First-principles data

DFT (r2SCAN) gives interstitial Ta in 4H-SiC [P63mc] (net spin 1 μB at charge +4 and 0 μB at charge +3) (remark: the same atoms are lower as another defect; an unsure charge correction; one charge would lose its carrier to a band) a generalized coordinate change ΔQ, charge states +4/+3 of 2.39 amu^½ Å and a max. atomic displacement, +4/+3 of 0.15 Å.

RPBE//r2SCAN+rVV10 gives the reaction O(surface) + 2 HF(g) → 2 F(surface) + H2O(g) on bare HfO₂(001) (monoclinic, rearranged, 8.5 O replaced per nm², 2 F added per O removed) (1.05 nm² surface cell) (remark: not checked against measurements; a rebuilt layer, which a real surface needn't reach) a ΔE_r averaged over coverage from 0 to this value of -1.48 eV and a coverage-averaged reaction energy, 5.7 nm⁻² → this coverage of -0.89 eV.

ωB97M-V//ωB97X-D3(BJ) gives an intermediate of the gas-phase ligand exchange ScCp3 + AlH3 → ScHCp2 + AlH2Cp (singlet, with both the old and the new bonds) (remark: not checked against measurements) an enthalpy relative to the separated reactants at 298 K of -119.5 kJ/mol.

RPBE//r2SCAN+rVV10 predicts that an inhibitor layer of butyl(dimethylamino)dimethylsilane (bound by SiMe2(nBu)(NMe2) → SiC8H20N* + ½ H2) on bare W(110) surface (1.48 nm² supercell) (remark: r2SCAN+rVV10 missed its lab check on layers' densities and losses) has a θ_sat, until sites run out or further molecules gain over 1.5 eV less than the first of 2.0 molecules per nm².

rev-vdW-DF2 predicts that a single Sn-for-Ru substitution 1.3 Å under the terminating Al plane of RuAl(100) (remark: this method missed its lab check on pure metals; metastable, as the impurity lies lower away from the site) has an energy change on replacing one ruthenium atom with tin (source: solid α-tin, sink: solid ruthenium) of 2.39 eV and a segregation energy E_seg with respect to the same type of site at a depth of 4.3 Å (negative if this site is favoured) of 1.16 eV.

PBEsol ΔSCF on r2SCAN+rVV10 geometries gives an S atom (in C4H4S; bonded to C, and to 2 Ru of the surface) of reacted thiophene (rearranged) on pristine Ru(0001) (adsorbed at a surface density of 0.99 × 10¹⁴ per cm²) (remark: its lab check passed, but had no case like this; other products may be lower) an E_B(S 2p3/2) (E_F = 0, calibrated to one experimental line) of 162.49 eV.

optB88-vdW//rev-vdW-DF2 predicts that CH₃CH(OH)CH₂NCH₂* on the Ni-terminated δ-Ni₂Si(100) surface (axes b < a < c) (remark: the same calculation in rev-vdW-DF2 missed its lab check) has an adsorption energy ΔE_ads (exothermic negative) of -1.92 eV and a reaction energy of formation from gaseous CH₄, NH₃, H₂O and H₂ of 3.01 eV.

PBEsol on r2SCAN+rVV10 geometries gives a freestanding (001)-oriented HfO₂ thin film 6 cation layers thick, cut from the ferroelectric orthorhombic Pca2_1 phase (polar axis c, 1×2 cell, with 2 × (OH⁻ added on the positive face and H⁺ added on the negative face), doped with 1 La for Hf and 1 F for O per 52 Å² cell, dopants in the middle layers) (remark: not checked against measurements) a solution energy (taking up hexagonal La2O3 and HF and giving off monoclinic HfO2 and H2O) of -0.906 eV per La.

r2SCAN+rVV10//rev-vdW-DF2 predicts that CHCCHCCH* on Mo(110) (remark: the same calculation in rev-vdW-DF2 missed its lab check) has a formation energy relative to CH₄(g) and H₂(g) of 3.89 eV.

ωB97M-V//ωB97X-D3(BJ) gives the homogeneous gas-phase protolytic reaction between WCl₅ and HI producing WCl₄I and HCl (remark: this method missed its lab check on transition metals' reaction enthalpies; strong spin-orbit coupling is left out) a 298 K reaction enthalpy of -0.3 kJ/mol, a ΔG of reaction at 100 °C and 1 bar of -1.5 kJ/mol, a ΔG of reaction at 200 °C and 1 bar of -1.7 kJ/mol, a ΔG of reaction at 300 °C and 1 bar of -2.0 kJ/mol and a ΔG of reaction at 400 °C and 1 bar of -2.3 kJ/mol.

hybrid DFT (HSE06) predicts that oxygen vacancy with incorporated fluorine near the interface between amorphous HfO₂ and the amorphous InGa₃Zn₂O₈ beneath it (a-HfO₂ side of interface 1, d = 5.8 Å) (remark: one site in one model) has a total spin magnetic moment (q = +1) of 0.00 μB, a minimum bond length at the F atom (F–Hf bond), charge state +1 of 2.089 Å and a q_IAO(F), charge state +1 of -0.49 e.

RPBE on r2SCAN+rVV10 geometries predicts that a hexagonal wurtzite Al₀.₇₅Y₀.₂₅N(0001) slab between the Nb-terminated (111) surfaces of two NbN electrodes shorted together (8 cation layers thick, ordered alloy with minority cations in zigzag chains, rock-salt NbN strained to match the film, abrupt interfaces, single domain) (remark: the same calculation in r2SCAN+rVV10 missed its lab check; the electrode is strained by up to 7.4%; an electrode reconstructed; includes any change in the interface's bonding) has an electron barrier with polarization pointing away from the electrode minus that with it pointing toward the electrode of -0.29 eV.

DFT (PBEsol) predicts that the band of the symmetric Mo-O stretch of O bonded to Mo and Zr (mixed with the skeletal bend at Zr bonded to seven O; one mode per cell) at the reacting site after the step O-H* + MoO2Cl2 → O-MoO2Cl* + HCl on hydroxylated (1̄11)-oriented monoclinic ZrO₂ surface with 4.5 × 10¹⁴ bridging OH/cm² (cell area 1.3 nm²) (remark: the product may have lower forms) has a mean length of the bonds involved in the stretch of 1.759 Å.

transition-state theory on rev-vdW-DF2 with r2SCAN+rVV10's prefactor gives one adsorbed Ta atom on the bare (100) surface of TaC (remark: the same calculation in r2SCAN+rVV10 missed its lab check on barriers) a k_hop per path along the easiest direction (T = 25 °C) of 8.6e+08 s⁻¹, a k_hop per path along the easiest direction (T = 100 °C) of 3.7e+09 s⁻¹, a k_hop per path along the easiest direction (T = 250 °C) of 1.9e+10 s⁻¹ and a k_hop per path along the easiest direction (T = 400 °C) of 4.7e+10 s⁻¹.

DFT (r2SCAN) predicts that O on As's site next to interstitial H in zinc-blende AlAs [F-43m] (charge 0, Cs symmetry, atom: the defect's O, with 3 Al and 1 H as neighbours) (remark: further local modes may be missing) has an on-site force constant along the stiffest axis (all other atoms fixed) of 14.2 eV/Å², an on-site IFC (intermediate axis, other atoms fixed) of 10.6 eV/Å² and a lowest eigenvalue of the single-atom Hessian (all other atoms frozen) of 5.59 eV/Å².

PBE0-D3(BJ) gives the gas-phase reaction ZnCl(NEt2) → ZnCl(NHEt) + C2H4 (remark: not checked against measurements) a one-step activation enthalpy at 298 K of 263.6 kJ/mol and an entropy of activation at 298 K and 1 bar (one step) of 4 J/(mol K).

r2SCAN+rVV10 predicts that near-interface oxygen vacancy in a-SiO₂/a-InGaZnO₄, structural model 2 (1.8 Å into the amorphous SiO2 from interface 1, total charge 0, reaction: Si-Si + NH3 → Si-NH2 + H-Si) (remark: one path at one site in one model; may include a change elsewhere in the stack; not checked against measurements) has an IS energy referenced to the separated reactants, neutral site and gas-phase NH₃ of -0.39 eV and an energy of the reaction-path end point relative to the neutral site and NH₃ at infinite separation of -2.54 eV.

r2SCAN-D4//PBE0-D3(BJ) predicts that the gas-phase reaction AsEt3 + NH3 → AsEt2(NH2) + C2H6 (remark: not checked against measurements; the barrier from the reactants' complex may be much higher) has an enthalpy of activation, ΔH‡, at T = 298 K for a single step, with separated reactants as the zero of enthalpy of 242.1 kJ/mol.

DFT (r2SCAN) predicts that one H atom captured by the Ta monovacancy in B₂Ta [P6/mmm] (nearest neighbors of H: 1 B) (remark: the real crystal is probably full of vacancies, unlike this ideal one) has a nearest H–B separation of 1.35 Å, an offset of the hydrogen atom from the closest occupied boron site (perfect-crystal position) of 1.41 Å and a shortest H–V_Ta distance of 1.5 Å.

PBEsol on r2SCAN+rVV10 geometries predicts that perovskite CaTiO₃ with 1 Ga and 1 Nb both substituting for Ti per 8 formula units (most favorable arrangement found, cell and ions relaxed, space group P1, referred to pseudo-cubic axes a ≤ b ≤ c) (remark: this method missed its lab check) has an optical dielectric constant ε_opt (E ∥ a) of 5.85, a high-frequency dielectric constant along b of 5.90 and an optical dielectric constant along the c axis of 5.83.

r2SCAN + T-matrix and Boltzmann transport gives the Si_Al defect in AlSb (q = +1, defect density 1×10²⁰ cm⁻³, without phonon-carrier scattering) (remark: this method missed its lab check on dopants that give free carriers) a κ_L (300 K, defect mass perturbation only) of 62.7 W/(m·K).

LC-ωPBE-D3(BJ)/SMD//B3LYP-D4 predicts that the aqueous cleavage of the Ga-O bond of Ga(OH)2(H2O)-OZn(OH)(H2O)2 (a cluster model of an oxide of In, Ga, Zn or Sn, such as IGZO or ITO) by H2O2 (keeping its O-O bond) (3 extra explicit H2O, [etchant] = 1 M, incoming ligand coordinates to the metal first) (remark: this method missed its lab check; the metal has fewer neighbors than in many solids, so may react far more easily than its film; the metal may hold too few waters; ωB97M-V's barriers on metals are below measured ones; forms with a further bridge, which can be much lower, were left out) has a largest free energy barrier at 25 °C measured from the reactants or any preceding minimum of 50.1 kJ/mol and a log₁₀(k_TST/s⁻¹) per bond (25 °C, [etchant] = 1 M) of 4.0.

ωB97X-D3(BJ) gives gaseous MoO(OSi(OSiH3)3)(CH3)Br2 a dipole moment of 1.95 D.

r2SCAN+rVV10 gives bis(ethylcyclopentadienyl)ruthenium adsorbed on a full inhibitor layer of ethanol (bound by EtOH → C2H5O* + ½ H2; 4.7 per nm²), less one molecule per cell, on bare Cu(111) surface (1.48 nm² supercell) (remark: not checked against measurements) an adsorption energy of the intact molecule, negative when bound of -0.77 eV.

r2SCAN+rVV10 gives one O2 molecule on free-standing pristine graphene (at the bottom of the physisorption potential well) a total magnetic moment of 2 μB.

optB88-vdW//rev-vdW-DF2 gives an adlayer of CHC on Si-terminated PtSi(011) (axes b < a < c) (1.58 nm² cell) (remark: not checked against measurements; the surface itself rearranges) an E_form per adsorbate (mean, 7.6 nm⁻², reference states CH₄(g), H₂(g)) of 3.75 eV, an E_form per adsorbate (mean, 10.1 nm⁻², reference states CH₄(g), H₂(g)) of 3.96 eV and an E_form per adsorbate (mean, 10.8 nm⁻², reference states CH₄(g), H₂(g)) of 3.99 eV.

ωB97M-V//ωB97X-D3(BJ) gives the gas-phase dissociation TeO2(OH)⁻ → TeO2⁻ + OH (remark: not checked against measurements) a 0 K dissociation energy of 3.33 eV.

B2GP-PLYP-D3(BJ)//ωB97X-D3(BJ) gives gaseous Ru(allyl)I⁺ (doublet, cation of: (allyl)iodoruthenium) (remark: a ground state's spin is unsure) an electronic energy of the quartet relative to the doublet of 0.17 eV.

rev-vdW-DF2//r2SCAN+rVV10 gives the reaction SiH3(nBu) → C4H11Si* + H* (by C-H scission, with the H going to the surface's N; SiH3(nBu) = butylsilane) on clean TiN(100) (1.16 nm² supercell) (remark: not checked against measurements) a ΔE_rxn (separated reactants → adsorbed products, surface annealed) of 0.10 eV.

unimolecular rate theory on ωB97M(2)//PBE0-D3(BJ) predicts that gaseous Ru(C2H5)Cp(CO)2 (10 Pa in 100 Pa of N2) (remark: the same calculation in ωB97M-V missed its lab check on main-group rates) has a common logarithm of the upper bound to the total one-step unimolecular thermal decomposition rate in s⁻¹ at 100 °C of -2.3, a common logarithm of the upper bound to the total one-step unimolecular thermal decomposition rate in s⁻¹ at 200 °C of 2.0, a common logarithm of the upper bound to the total one-step unimolecular thermal decomposition rate in s⁻¹ at 300 °C of 4.7, a common logarithm of the upper bound to the total one-step unimolecular thermal decomposition rate in s⁻¹ at 400 °C of 6.1 and a temperature for an upper-limit total one-step unimolecular decomposition rate of 0.01 s⁻¹ of 105 °C.

r2SCAN+rVV10//rev-vdW-DF2 gives CCHCHCO* dissociation to CCHCHC* + O* at the (211) surface of rhodium (remark: not checked against measurements; the slab's lower magnetic state isn't used) a reaction energy with each species adsorbed separately of -0.28 eV.

PBEsol on r2SCAN geometries predicts that 1/6[112̄](111) slip in Ni₃Si [Pm3̄m] (glide plane in the 2.00 Å interlayer gap) (remark: not checked against measurements) has a γ-surface energy at the full slip vector, atoms relaxed only perpendicular to the slip plane of 693 mJ/m².